Computed values

Within r²SCAN+rVV10, Hf0.5Zr0.5O2 (polar orthorhombic, Pca2_1) co-doped with Gd on 6.25% and Sc on 6.25% of cation sites, with charge-compensating vacancies on 3.12% of the O sublattice (stress-free, one quasi-random Hf14Zr14Gd2Sc2O62 cell, uniform polarization reversal with the polar and spacer layers swapping roles) (remark: the polar phase is strongly distorted; 4f levels left out) is found to have a volume per cation site (at the transition state) of 33.96 Å³ and a calculated band gap (at the transition state) of 4.26 eV.